When a C atom (in C2H5Cl3W; bonded to 3 H and C) of the adsorbed product of the step O-WCl4* + BEt3 → O-WEtCl3* + BEt2Cl (earlier: WCl5 binds at O-H and loses Cl as HCl) on α-cristobalite SiO2 (101) with silanol number α_OH = 4.9 nm⁻² (single silanols) (surface coverage 0.61 nm⁻²) is calculated with HSE06 ΔSCF on r2SCAN+rVV10 geometries (remark: its lab check passed, but had no case like this; the product may have lower forms), the C 1s core ionization energy (relative to the vacuum level of the surface with no adsorbate, calibrated using one experimental peak) is 290.29 eV.